First-principles data

At the DFT-PBEsol level, P on Ir's site at the 1/2⟨110⟩ edge dislocation in Ir (iridium) (Fm-3m) (slip vector 1/2⟨110⟩ on (111), line sense along ⟨112⟩, one defect per 9.4 Å of dislocation length) shows a bulk value of the shortest P bond length of 2.48 angstrom and a Löwdin atomic charge on P (bulk) of -0.08 e.